Simulation summary

* GeAs₂Te₄ (R3̄m), Ge-site Fe, 1 in every 4 substituted: hybrid DFT (HSE06) theoretical widest gap near the Fermi level 0.671 eV, theoretical gap between filled and empty levels 0.671 eV, net spin moment of the cell 4 μB, largest spin moment on one atom 3.454 μB
* chalcopyrite zinc germanium arsenide (I4̄2d), Ge-site Se, 1 in every 8 substituted: hybrid DFT (HSE06) theoretical widest gap near the Fermi level 0.316 eV, theoretical gap between filled and empty levels 0.316 eV; vs lab value: undoped ZnGeAs2 (I-42d): band gap = 1.15 eV
* Cd₅Hg₃Se₂Te₆ (Pmm2), Te-site Sb (site 2 of 4), 1 in every 12 substituted: hybrid DFT (HSE06) theoretical widest gap near the Fermi level 0.289 eV, theoretical gap between filled and empty levels 0.000 eV
* Ta2O5 (Cmcm), neutral H interstitial, 42-atom cell: BLYP theoretical widest gap near the Fermi level 3.181 eV, theoretical gap between filled and empty levels 0.000 eV; vs lab value: undoped Ta2O5 (phase not stated): band gap = 4.2 eV (300 K)
* Sn2CN2O (Pccn), P substituting for O, 1 in 8: hybrid DFT (HSE06) theoretical widest gap near the Fermi level 1.926 eV, theoretical gap between filled and empty levels 0.000 eV
* Sr₂HFCl₂ (P4̄m2): DD-RSH-CAM theoretical widest gap near the Fermi level 7.201 eV, theoretical gap between filled and empty levels 7.201 eV
* cadmium diarsenide (I4₁22), Cd-site Au, 1 in every 8 substituted: hybrid DFT (HSE06) theoretical widest gap near the Fermi level 0.499 eV, theoretical gap between filled and empty levels 0.000 eV; vs lab value: undoped CdAs2 (I4122): band gap = 1.0 eV (298 K)
* ferroelectric LiTaO3 (R3c), S substituting for O, 1 in 24: hybrid DFT (HSE06) theoretical widest gap near the Fermi level 3.628 eV, theoretical gap between filled and empty levels 3.628 eV; vs lab value: undoped LiTaO3 (R3c): band gap = 4.7 eV
* La₂Y₂Lu₂O₉ (P3̄m1), Y-site Sc, 1 in every 6 substituted: DD-RSH-CAM theoretical widest gap near the Fermi level 6.558 eV, theoretical gap between filled and empty levels 6.558 eV
* Ba₄Pd₈SbS₁₅ (Cm): hybrid DFT (HSE06) theoretical widest gap near the Fermi level 0.489 eV, theoretical gap between filled and empty levels 0.489 eV, largest spin moment on one atom 0.459 μB
* Cs₅Nb₂S₄Br₉ (Immm), neutral Nb on the Br site (site 1 of 3), 40-atom host supercell: hybrid DFT (HSE06) theoretical widest gap near the Fermi level 1.043 eV, theoretical gap between filled and empty levels 1.043 eV, net spin moment of the cell 6 μB
* Cd₂Sn₄Zn₂O₇N (Cm), middle impurity pair: B3LYP theoretical widest gap near the Fermi level 1.626 eV, theoretical gap between filled and empty levels 1.626 eV